HfO2:Mg (Pca2₁, 3.12% cation-site substitution, 1.56% of O sites vacant for charge balance), (001) film, -3% biaxial strain, Hf31MgO63 SQS cell, homogeneous polarization switching with polar and spacer layers interchanged by PBEsol (remark: not checked against measurements) -> polarization switching barrier 80.9 meV per formula unit, relative energy of the reversed state (initial state = 0, dopants not redistributed) 28.2 meV per formula unit, spontaneous polarization Ps (half the switched charge along c) 59.9 μC/cm2
wurtzite Al0.75Sc0.25N doped with 12.5% Gd on the cation sites, stress-free, single Al30Sc12Gd6N48 special quasirandom structure, lowest-barrier path found without constraints for polarization reversal in 48 formula units by PBEsol (remark: not checked against measurements) -> polarization switching barrier 47.6 meV per formula unit
Hf0.5Zr0.5O2 (polar orthorhombic, Pca2_1) co-doped with Al on 12.5% and Ti on 6.25% of cation sites, with charge-compensating vacancies on 3.12% of the O sublattice, stress-free, single Hf13Zr13Al4Ti2O62 special quasirandom structure, lowest-barrier path found without constraints for polarization reversal in 32 formula units by r2SCAN (remark: not checked against measurements; a more distorted form of the stress-free polar phase is lower) -> polarization switching barrier 11.5 meV per formula unit
wurtzite AlN with 8.33% Ca and 8.33% Ge on the cation sublattice, zero pressure, single Al40Ca4Ge4N48 SQS realization, uniform (no nucleation or domain walls) switching through the layered hexagonal structure by HSE06 on r²SCAN+rVV10 geometries (remark: not checked against measurements) -> polarization switching barrier 252.5 meV per formula unit